DFT results

trigonal Mg3HgSTe3 (P3m1, trigonal), neutral interstitial O, 32-atom simulation cell / DFT-PBEsol / maximum displacement of a host atom from its unrelaxed position 1.042 Å
trigonal YSc5N6 (P-3m1, trigonal), neutral interstitial Li, 36-atom simulation cell / DFT-r2SCAN / maximum displacement of a host atom from its unrelaxed position 0.214 Å
SnSiO4 (Pc), neutral O vacancy (site 2 of 4), 24-atom cell / DFT-r2SCAN / maximum displacement of a host atom from its unrelaxed position 0.595 Å
rhombohedral Si2GeSn (R3m, rhombohedral), neutral native Ge interstitial, 52-atom simulation cell / DFT-PBE / maximum displacement of a host atom from its unrelaxed position 0.105 Å
wurtzite AlN (P63mc), neutral Al interstitial, 36-atom cell / DFT-PBE / maximum displacement of a host atom from its unrelaxed position 1.875 Å
orthorhombic GdScSi2 (Amm2, orthorhombic), neutral Si vacancy (site 2 of 2), 28-atom simulation cell / DFT-PBE / maximum displacement of a host atom from its unrelaxed position 0.235 Å
monoclinic Ta4NbC5 (C2/m, monoclinic), neutral interstitial H, 30-atom simulation cell / DFT-PBEsol / maximum displacement of a host atom from its unrelaxed position 0.147 Å
rhombohedral B6As (R-3m, rhombohedral), neutral interstitial O, 56-atom simulation cell / DFT-PBEsol / maximum displacement of a host atom from its unrelaxed position 0.418 Å